K2InSi4O10(OH) [P21/m] | HSE06 | computed smallest direct gap: 6.05 eV | computed band gap including spin-orbit coupling: 6.00 eV
trigonal RbLiUCl6 [P-31c] | HSE06 | computed smallest direct gap: 3.31 eV
cubic Cs2KTmF6 [Fm-3m] | r2SCAN (remark: 4f levels left out) | computed smallest direct gap: 7.62 eV
MgIrF6 [P312] | HSE06 | computed smallest direct gap: 2.18 eV
triclinic C20H22CuO4 [P-1] | HSE06 | computed smallest direct gap: 3.25 eV
MnGaTaO6 [P42nm] | HSE06 | computed smallest direct gap: 2.56 eV | computed band gap including spin-orbit coupling: 2.56 eV
KGdCu2F8 [I422] | HSE06 | computed smallest direct gap: 5.62 eV
triclinic C9H20LiN3O2S [P-1] | HSE06 | computed smallest direct gap: 5.23 eV | computed band gap including spin-orbit coupling: 5.20 eV
W2MoS6 [P-6m2] | HSE06 | computed smallest direct gap: 1.90 eV | computed band gap including spin-orbit coupling: 1.39 eV | computed SOC-corrected minimum direct gap: 1.63 eV
CeOAt [P4/nmm] | HSE06 | computed smallest direct gap: 3.58 eV
monoclinic RbEuBeF6 [P21/m] | HSE06 | computed smallest direct gap: 5.40 eV
monoclinic lithium ammonium monofluorophosphate [P21/c] | HSE06 | computed smallest direct gap: 7.40 eV | computed band gap including spin-orbit coupling: 7.40 eV
monoclinic Sr4AsBr5 [C2/m] | HSE06 | computed smallest direct gap: 2.63 eV | computed band gap including spin-orbit coupling: 2.60 eV
monoclinic RaGa2I8 [C2/m] | r2SCAN+rVV10 | computed smallest direct gap: 2.40 eV | computed band gap including spin-orbit coupling: 2.08 eV
Rb6AuH3Cl2 [C2/m] | HSE06 | computed smallest direct gap: 3.52 eV | computed band gap including spin-orbit coupling: 3.45 eV | computed SOC-corrected minimum direct gap: 3.45 eV
orthorhombic CaLu2O4 [Pnma] | GW (G0W0@r2SCAN) | computed smallest direct gap: 6.16 eV | QP weight at the VBM: 0.78 | Z(CBM): 0.84 | computed band gap including spin-orbit coupling: 5.96 eV | computed SOC-corrected minimum direct gap: 5.96 eV
orthorhombic LaCeTaN4 [Cmcm] | HSE06 | computed smallest direct gap: 1.19 eV | computed band gap including spin-orbit coupling: 1.07 eV | computed SOC-corrected minimum direct gap: 1.07 eV
monoclinic K5LiGe2O7 [P21/c] | HSE06 | computed smallest direct gap: 5.02 eV | computed band gap including spin-orbit coupling: 5.01 eV
orthorhombic cobalt dititanate [Cmcm] | HSE06 | computed smallest direct gap: 3.18 eV
orthorhombic La2PaN4 [Pbam] | HSE06 | computed smallest direct gap: 0.69 eV
monoclinic C16H12O3 [P21] | r2SCAN+rVV10 | computed smallest direct gap: 1.78 eV
tetragonal KMgSb [P4/nmm] | HSE06 | computed smallest direct gap: 1.89 eV | computed band gap including spin-orbit coupling: 1.67 eV | computed SOC-corrected minimum direct gap: 1.69 eV
UOBr3 [C2/m] | HSE06 | computed smallest direct gap: 2.64 eV
C10H12Br4N2Pb [C2/m] | HSE06 | computed smallest direct gap: 1.25 eV | computed band gap including spin-orbit coupling: 1.17 eV | computed SOC-corrected minimum direct gap: 1.17 eV